DFT results

[r2SCAN] RuPt (R-3m, rhombohedral): reflectivity for light of wavelength 450 nm = 74 %, reflectivity for light of wavelength 550 nm = 78 %, reflectivity for light of wavelength 633 nm = 81 %, reflectivity for light of wavelength 650 nm = 81 %